Simulation summary

crystal	space group	system	theory	remark	result
wurtzite aluminum nitride	-	aluminum-site technetium, charge +1, spin 1/2, about Cs symmetry, nucleus: Al with 4 N at 1.86 to 1.92 Å, 3.14 Å from the atom with the most spin, mean of 2 alike	DD-PBE0 on HSE06 geometries	-	quadrupole coupling eQVzz/h of ²⁷Al 5.34 MHz; net spin on the atom (in its Voronoi cell) 0.004 electrons
alpha-Al2O3	R-3c	Cl on O's site next to Zr on Al's site, charge +1, spin 1/2, about C1 symmetry, nucleus: Al with 5 O at 1.77 to 2.03 Å and 1 Cl at 2.13 Å, 4.09 Å from the atom with the most spin	DD-PBE0 on HSE06 geometries	the sign means little, as η is near 1	quadrupole coupling eQVzz/h of ²⁷Al -5.68 MHz
HfSiO4	I41/amd	Al on Si's site next to Ti on Hf's site, charge +1, spin 1, about C1 symmetry, nucleus: Al with 4 O at 1.69 to 1.80 Å, part of the defect, 1.8 Å from the atom with the most spin	HSE06 hybrid DFT	-	quadrupole coupling eQVzz/h of ²⁷Al -14.4 MHz; field-gradient asymmetry η 0.60; net spin on the atom (in its Voronoi cell) -0.006 electrons; net s spin on the atom (in its PAW sphere) -0.005 electrons; net p spin on the atom (in its PAW sphere) -0.010 electrons; net d spin on the atom (in its PAW sphere) 0.002 electrons